ZnSnN2 [Pca21] | DFT-PBE | ΔE relative to the Pna21 configuration: 70.77 meV atom⁻¹